Simulation summary

Formula	Symmetry	Case	Functional	Theoretical VBM–CBM gap [eV]	measured
tantala (Ta₂O₅)	Pbam, no. 55	-	hybrid DFT (HSE06)	4.6	Ta2O5 (phase not stated): band gap 3.9 eV
ordered CsLiSe₀.₅Te₀.₅	P4mm, no. 99	-	hybrid DFT (HSE06)	3.1	-
FrBiN₂	Fd3̄m, no. 227	-	DFT (r2SCAN)	0.0	-
Li₂CdGeSe₂Te₂	Fmm2, no. 42	-	DFT (r2SCAN)	0.9	-
ZrNi₂P₂	I4/mmm, no. 139	ε_biax = +1% in the (100) plane	DFT-PBEsol	0.0	-
ordered MgAl₀.₅In₁.₅O₄	R3̄m, no. 166	-	HISS	4.8	-
ordered Li₀.₅Na₀.₅NbS₃	Pmm2, no. 25	-	DFT (r2SCAN)	0.6	-
Rb₃K₃TeS₂Se₃	R3, no. 146	-	hybrid DFT (HSE06)	1.8	-
TiZrCrMo₃	R3m, no. 160	-	hybrid DFT (HSE06)	0.0	-
MgAgGaSe₃	Cm, no. 8	-	optB86b-vdW	0.2	-
CaCd₂ZnSe₄	R3m, no. 160	under 4 GPa	DSH+SOC	2.3	-
Ba₃SrTa₂O₉	P3̄m1, no. 164	biaxially strained by +2.4% in the (101̄0) plane, cell otherwise fixed	DFT-PBEsol	3.5	-